Calculated properties

Compound, Symmetry, Case, Theory, Remark, Result
Zr3TiN4, P4/mmm, "P substituting for N (next to 1 Ti and 5 Zr), 1 in 16", DFT-LDA, -, density of states N(E) averaged over approximately EF ± 0.4 eV 0.395 states/eV per atom
platinum palladium silicide PtPdSi2, No. 26, "(010) surface plane, film thickness 12.2 Å", vdW-DF, doubtful: it includes the strain energy of another functional's geometry, surface formation energy 1.69 J m⁻²